First-principles data

Within PBE+D3(BJ), BeBrCl (Pbam) (-1% uniaxial strain along [001]) (remark: without LO-TO splitting) is found to have a highest phonon wavenumber at q = 0 (without LO–TO splitting) of 657 cm⁻¹.
ordered ZnSe$_{0.5}$Te$_{0.5}$ (R3m) was studied in DFT-r2SCAN (remark: without LO-TO splitting), where its highest phonon wavenumber at q = 0 (without LO–TO splitting) equals 210 cm⁻¹.
Within DFT-PBEsol, InAlZnO$_{4}$ (R3m) (remark: without LO-TO splitting) is found to have a highest phonon wavenumber at q = 0 (without LO–TO splitting) of 675 cm⁻¹.
Within optB86b-vdW, 1T-HfSe2 (P-3m1) (-4.5% biaxial strain in the (0001) plane, other dimensions held) (remark: without LO-TO splitting) is found to have a highest phonon wavenumber at q = 0 (without LO–TO splitting) of 234 cm⁻¹.
RuNi$_{3}$CuAl$_{5}$ (P4mm) was studied in SevenNet-0 (machine-learned potential) (remark: without LO-TO splitting), where its highest phonon wavenumber at q = 0 (without LO–TO splitting) equals 341 cm⁻¹.
Within PET-OMat-S+D3(BJ) (machine-learned potential), ordered ZrS$_{1.25}$Se$_{0.75}$ (P3m1) (remark: without LO-TO splitting) is found to have a highest phonon wavenumber at q = 0 (without LO–TO splitting) of 340 cm⁻¹.
ordered Ge$_{0.75}$Sn$_{0.25}$ (P$\bar{3}$m1) (+1.6% biaxial strain in the (0001) plane) was studied in SevenNet-l3i5 (machine-learned potential) (remark: without LO-TO splitting), where its highest phonon wavenumber at q = 0 (without LO–TO splitting) equals 217 cm⁻¹.
NbZr$_{3}$Si$_{4}$ (Pmmm) was studied in PET-OMat-S (machine-learned potential) (remark: without LO-TO splitting), where its highest phonon wavenumber at q = 0 (without LO–TO splitting) equals 365 cm⁻¹.